## PrNiH3(131) surface (#63)
r2SCAN meta-GGA results
work function: 3.0 eV

## La3Ga(111) surface (#221)
DFT (PBE) results
work function: 3.0 eV

## DyNiGe2(001) surface (#63), spin-unpolarized
r2SCAN meta-GGA results
work function: 4.1 eV

## LaPtGe(110) surface (#109)
r2SCAN meta-GGA results
work function: 3.5 eV

## ThRu2Si2(103) surface (#139)
r2SCAN+rVV10 results
work function: 4.0 eV

## ThNi(111) surface (#63)
r2SCAN+rVV10 results
work function: 3.2 eV

## Ag11Bi(001) surface (#12)
DFT (PBEsol) results
work function: 4.2 eV

## rock-salt LuS (Fm-3m), (100) surface
r2SCAN meta-GGA results
work function: 2.4 eV